Simulation summary

formula  symmetry  system  functional  result
Pt₂SnBi(11-20) surface  No. 187  film 8.5 angstroms in thickness  r²SCAN  mean nearest-neighbour (NN) spacing 2.697 Å; separation of the film's two opposite outermost atomic planes 6.801 Å; closest atom–atom distance 2.643 Å
BaZnGe₃(100) surface  No. 107  film 9.4 angstroms in thickness  r²SCAN  mean nearest-neighbour (NN) spacing 2.737 Å; separation of the film's two opposite outermost atomic planes 7.215 Å; closest atom–atom distance 2.553 Å
InNbO₃  No. 148  2D form, N = 2 layers  r2SCAN+rVV10  mean nearest-neighbour (NN) spacing 2.014 Å; thickness excluding van der Waals radii 12.02 Å; mean spacing of neighbouring layers 6.983 Å
CdSnSeTe  R3m  sheet, 3 layers  r2SCAN+D3(BJ)  mean nearest-neighbour (NN) spacing 2.760 Å; thickness excluding van der Waals radii 21.59 Å; mean spacing of neighbouring layers 8.211 Å
CsRbTlBi(010) surface  No. 44  film 15.7 angstroms in thickness  r²SCAN  mean nearest-neighbour (NN) spacing 3.424 Å; separation of the film's two opposite outermost atomic planes 13.58 Å; closest atom–atom distance 3.052 Å
MoPt2  Immm  (001) surface, 4.1 Å film  r²SCAN  mean nearest-neighbour (NN) spacing 2.763 Å; separation of the film's two opposite outermost atomic planes 2.785 Å; closest atom–atom distance 2.763 Å
InGaS₂  No. 186  2D form, N = 2 layers  r2SCAN+D3(BJ)  mean nearest-neighbour (NN) spacing 2.429 Å; thickness excluding van der Waals radii 12.89 Å; mean spacing of neighbouring layers 7.999 Å
Pt₂S₃Se  No. 11  2D form, N = 2 layers  HSE06+D3  mean nearest-neighbour (NN) spacing 2.388 Å; thickness excluding van der Waals radii 8.262 Å; mean spacing of neighbouring layers 5.384 Å
Pd₂GeSi(100) surface  No. 4  film 9.8 angstroms in thickness  GGA-PBEsol  mean nearest-neighbour (NN) spacing 2.460 Å; separation of the film's two opposite outermost atomic planes 8.472 Å; closest atom–atom distance 2.384 Å
Zr₄PtGa(101) surface  No. 124  film 6.3 angstroms in thickness  r²SCAN  mean nearest-neighbour (NN) spacing 2.753 Å; separation of the film's two opposite outermost atomic planes 4.729 Å; closest atom–atom distance 2.666 Å
Ga₄AlPSb₄(11-20) surface  No. 160  film 8.5 angstroms in thickness  r²SCAN  mean nearest-neighbour (NN) spacing 2.552 Å; separation of the film's two opposite outermost atomic planes 7.175 Å; closest atom–atom distance 2.317 Å
Sr₂HfS₄(100) surface  No. 55  film 18.2 angstroms in thickness  HSE06  mean nearest-neighbour (NN) spacing 2.640 Å; separation of the film's two opposite outermost atomic planes 17.70 Å; closest atom–atom distance 2.392 Å
TiTa₂Se₄(110) surface  No. 12  film 13.1 angstroms in thickness  r²SCAN  mean nearest-neighbour (NN) spacing 2.552 Å; separation of the film's two opposite outermost atomic planes 12.66 Å; closest atom–atom distance 2.471 Å
Ir4InSe8  F-43m  (001) surface, 15.9 Å film  r²SCAN  mean nearest-neighbour (NN) spacing 2.475 Å; separation of the film's two opposite outermost atomic planes 13.77 Å; closest atom–atom distance 2.369 Å
SrRh₂Zn₂(100) surface  No. 139  film 10.6 angstroms in thickness  r²SCAN  mean nearest-neighbour (NN) spacing 2.610 Å; separation of the film's two opposite outermost atomic planes 8.469 Å; closest atom–atom distance 2.431 Å
InBiO₂  -  (10-10) slab, about 9 Å thick, orientation given in the ordered crystal's axes, with antimony in place of the outermost bismuth  GGA-PBEsol  mean nearest-neighbour (NN) spacing 2.205 Å; thickness excluding van der Waals radii 7.565 Å; first-neighbor distance from a substitutional site to the film's host atoms 2.237 Å
In3PAs2  P-3m1  (10-10) surface, 13.7 Å film  r²SCAN  mean nearest-neighbour (NN) spacing 2.666 Å; separation of the film's two opposite outermost atomic planes 12.96 Å; closest atom–atom distance 2.599 Å
L12 TiPt₃(311) surface  -  film 4.7 angstroms in thickness  r²SCAN  mean nearest-neighbour (NN) spacing 2.515 Å; separation of the film's two opposite outermost atomic planes 3.128 Å; closest atom–atom distance 2.386 Å
TaRu₃(0001) surface  No. 194  film 4.3 angstroms in thickness  r²SCAN  mean nearest-neighbour (NN) spacing 2.536 Å; separation of the film's two opposite outermost atomic planes 2.060 Å; closest atom–atom distance 2.536 Å
VSe₅  No. 63  2D form, N = 2 layers  r2SCAN+D3(BJ)  mean nearest-neighbour (NN) spacing 2.472 Å; thickness excluding van der Waals radii 11.51 Å; mean spacing of neighbouring layers 6.696 Å
Co₃Zn(11-20) surface  No. 166  film 5.0 angstroms in thickness  GGA-PBEsol  mean nearest-neighbour (NN) spacing 2.368 Å; separation of the film's two opposite outermost atomic planes 4.100 Å; closest atom–atom distance 2.320 Å
KTlCl2  Fm-3m  (110) surface, 8.0 Å film  HSE06  mean nearest-neighbour (NN) spacing 3.267 Å; separation of the film's two opposite outermost atomic planes 5.318 Å; closest atom–atom distance 3.242 Å
V2Fe  P-3m1  (11-20) surface, 8.1 Å film  r²SCAN  mean nearest-neighbour (NN) spacing 2.400 Å; separation of the film's two opposite outermost atomic planes 6.197 Å; closest atom–atom distance 2.300 Å
CuSn2  Pnma  (001) surface, 5.9 Å film  r²SCAN  mean nearest-neighbour (NN) spacing 2.679 Å; separation of the film's two opposite outermost atomic planes 3.945 Å; closest atom–atom distance 2.519 Å